First-principles data

Compound  Symmetry  Functional  Result
CaBi2HfO6  R3  MS-B86bl  enthalpy of formation -2.12 eV/atom
Cd6ZnSe7  R3m  PBEsol  calculated E_gap 0.49 eV